First-principles data

compound	symmetry	functional	remark	mixing energy relative to Cs$_{2}$Li$_{2}$HfSe$_{4}$ and Rb$_{2}$Li$_{2}$HfSe$_{4}$ in the C222 structure [meV/atom]
CsRbLi$_{2}$HfSe$_{4}$	P2	B3LYP+SOC	doubtful: it includes the strain energy of another functional's geometry	0.784